r2SCAN with semicore states gives an In atom (bonded to 5 O at 2.00 to 2.65 Å) in low-density non-crystalline InGaZnO₄ (mass density 5.24 g/cm³) (defect-free, melt-quenched sample 8) (remark: such values missed their lab check, which had only other elements; a learned potential made the glass) a nuclear quadrupole interaction constant C_Q(¹¹⁵In) of -375 MHz.